Simulation summary

cubic Li3Sb, +0.5% [111] uniaxial strain | vdW-DF-cx | energy relative to the unstrained cell: 0.123 meV/atom | uniaxial stress, positive in tension: 0.449 GPa
O3-NaRhO2, (11-20)-plane biaxial strain: +2% | PET-OMat-S (machine-learned potential) | energy relative to the unstrained cell: 6.019 meV/atom | mean in-plane stress, positive in tension: 4.238 GPa
SnGeSi4 [I-4m2, tetragonal], biaxially strained by +4.5% in the (001) plane, cell otherwise fixed | GFN1-xTB (tight binding) | energy relative to the unstrained cell: 44.00 meV/atom | mean in-plane stress, positive in tension: 5.685 GPa
SnSi3 [Fmm2, orthorhombic], biaxially strained by +1% in the (001) plane, cell otherwise fixed | MACE-MPA-0 (machine-learned potential) | energy relative to the unstrained cell: 2.127 meV/atom | mean in-plane stress, positive in tension: 1.317 GPa
Ti [Fm-3m], +0.8% biaxial strain in the (111) plane | GFN1-xTB (tight binding) | energy relative to the unstrained cell: 2.725 meV/atom | mean in-plane stress, positive in tension: 1.962 GPa
MgZnO2 [P4/mmm, tetragonal], (001)-plane biaxial strain: -1.2% | PW91 | energy relative to the unstrained cell: 2.566 meV/atom | mean in-plane stress, positive in tension: -3.351 GPa
fluorite-type AuAl2, (110)-plane biaxial strain: +1.6% | EAM (force field) | energy relative to the unstrained cell: -12.67 meV/atom | mean in-plane stress, positive in tension: -4.978 GPa
Rb [Im-3m], +2.4% biaxial strain in the (111) plane | MACE-MPA-0 (machine-learned potential) | energy relative to the unstrained cell: 2.884 meV/atom | mean in-plane stress, positive in tension: 0.231 GPa
HgF2 [Fm-3m, cubic], -0.8% [111] uniaxial strain | DFT-PBEsol | energy relative to the unstrained cell: -0.040 meV/atom | uniaxial stress, positive in tension: -0.234 GPa
BN [Fmm2, orthorhombic], biaxially strained by +1% in the (010) plane, cell otherwise fixed | rev-vdW-DF2 | energy relative to the unstrained cell: 5.768 meV/atom | mean in-plane stress, positive in tension: 10.19 GPa
beta-cristobalite SiO2 [I-42d, tetragonal], (001)-plane biaxial strain: -3% | PET-OMAD-S (machine-learned potential) | energy relative to the unstrained cell: 3.315 meV/atom | mean in-plane stress, positive in tension: -1.165 GPa
zinc-blende ZnS [F-43m], +1.5% biaxial strain in the (001) plane | Stillinger-Weber (force field) | energy relative to the unstrained cell: 2.251 meV/atom | mean in-plane stress, positive in tension: 1.216 GPa
GaAl3N4 [I-42m, tetragonal], (100)-plane biaxial strain: -4.5% | DFT-PBE | energy relative to the unstrained cell: 42.26 meV/atom | mean in-plane stress, positive in tension: -14.60 GPa
rhombohedral BaTiO3, +3% [0001] uniaxial strain | PET-MAD-S 1.6 (machine-learned potential) | energy relative to the unstrained cell: 7.803 meV/atom | uniaxial stress, positive in tension: 6.140 GPa
ZrPtGe [F-43m, cubic], -2% [110] uniaxial strain | PW91 | energy relative to the unstrained cell: 4.057 meV/atom | uniaxial stress, positive in tension: -3.205 GPa
ScInN2 [P4/mmm, tetragonal], (001)-plane biaxial strain: -3% | DFT (r2SCAN) | energy relative to the unstrained cell: 29.04 meV/atom | mean in-plane stress, positive in tension: -13.52 GPa
GaAl2P2As [P3m1], +3% biaxial strain in the (0001) plane | GFN1-xTB (tight binding) | energy relative to the unstrained cell: 15.98 meV/atom | mean in-plane stress, positive in tension: 3.799 GPa
LaIrSi3 [I4mm, tetragonal], (001)-plane biaxial strain: -1% | PET-OMat-S (machine-learned potential) | energy relative to the unstrained cell: 2.334 meV/atom | mean in-plane stress, positive in tension: -2.129 GPa
wurtzite BP [P63mc, hexagonal], (11-20)-plane biaxial strain: -3.6% | GFN1-xTB (tight binding) | energy relative to the unstrained cell: 42.67 meV/atom | mean in-plane stress, positive in tension: -16.69 GPa
graphite (C) [P63/mmc, hexagonal], -3% [11-20] uniaxial strain | DFT (LDA) | energy relative to the unstrained cell: 26.38 meV/atom | uniaxial stress, positive in tension: -33.51 GPa
ZnGeN2 [R-3m, rhombohedral], biaxially strained by +1% in the (0001) plane, cell otherwise fixed | MACE-MPA-0 (machine-learned potential) | energy relative to the unstrained cell: 2.956 meV/atom | mean in-plane stress, positive in tension: 4.628 GPa
GeSi3 [P3m1, trigonal], biaxially strained by -3% in the (0001) plane, cell otherwise fixed | GFN1-xTB (tight binding) | energy relative to the unstrained cell: 27.94 meV/atom | mean in-plane stress, positive in tension: -7.102 GPa
Nowotny–Juza LiZnP, -2.25% [111] uniaxial strain | PET-OMAD-S (machine-learned potential) | energy relative to the unstrained cell: 3.493 meV/atom | uniaxial stress, positive in tension: -3.300 GPa
wurtzite SiGe [P63mc], +3.6% biaxial strain in the (0001) plane, other dimensions held | DFT (LDA) | energy relative to the unstrained cell: 34.32 meV/atom | mean in-plane stress, positive in tension: 6.810 GPa